Simulation summary

Calculations on Y₄RhGa₃ in No. 25 with DFT (r2SCAN) yield an equilibrium crystal shape (ECS) elongation of 1.03, a flatness of the Wulff polyhedron of 1.22, a Wulff-averaged surface energy of 1.089 J/m2, a formation energy ΔEf for a 5 nm crystallite of -0.544 eV atom⁻¹ and an equilibrium morphology sphericity of 0.91. With r²SCAN+rVV10, we obtain for Sb8Te9 in R-3m an equilibrium crystal shape (ECS) elongation of 1, a flatness of the Wulff polyhedron of 2.31, a fraction of the Wulff shape covered by the predominant {hkl} family of 50 %, a Wulff-averaged surface energy of 0.296 J/m2, a formation energy ΔEf for a 5 nm crystallite of -0.027 eV atom⁻¹ and an equilibrium morphology sphericity of 0.82. With DFT (r2SCAN), we obtain for Ca₄Mn₂O₇ in No. 64 an equilibrium crystal shape (ECS) elongation of 1.11, a flatness of the Wulff polyhedron of 1.131, a fraction of the Wulff shape covered by the predominant {hkl} family of 35 %, a Wulff-averaged surface energy of 0.94 J/m2, a formation energy ΔEf for a 5 nm crystallite of -2.717 eV atom⁻¹ and an equilibrium morphology sphericity of 0.85. With r²SCAN+rVV10, we obtain for YCu₂Te₃ in No. 12 an equilibrium crystal shape (ECS) elongation of 1.39, a flatness of the Wulff polyhedron of 1.16, a fraction of the Wulff shape covered by the predominant {hkl} family of 23 %, a Wulff-averaged surface energy of 0.433 J/m2, a formation energy ΔEf for a 5 nm crystallite of -0.590 eV atom⁻¹ and an equilibrium morphology sphericity of 0.89.